With r2SCAN+rVV10, we obtain for BL Nb$_{2}$SiTe$_{4}$ (remark: this method failed a lab check: work of separation) a work of adhesion of 0.32 J/m².
Calculations on a CoAl (110) coating on NiGe (011) (MnP type) with r2SCAN+rVV10 yield an interfacial work of separation of 2.57 J/m², a work of adhesion W$_{ad}$ (at most 2γ_metal) of 2.57 J/m², an equilibrium wetting angle θ$_{eq}$ of 92 ° and an interfacial spacing d of 1.82 angstrom.
Calculations on R-3m RbNdSe2(10-14) on I-42d CdSnAs2(110) with r2SCAN+rVV10 yield an interfacial work of separation of 0.54 J/m², a shortest nearest-neighbor distance across the interface of 2.68 angstrom and a dipole-induced potential shift at the interface of -1.07 eV.
With r2SCAN+rVV10, we obtain for α-Ta (100) on an orthorhombic ScGe (111) substrate an interfacial work of separation of 2.89 J/m², a shortest nearest-neighbor distance across the interface of 2.50 angstrom and a V$_{CPD}$ of -0.21 eV.